{"formula": "orthorhombic Pt2MnIn", "sg": "Pmmn", "xc": "r²SCAN", "average Bader charge of Pt [e]": -0.93, "average Bader charge of Mn [e]": 1.00, "average Bader charge of In [e]": 0.86}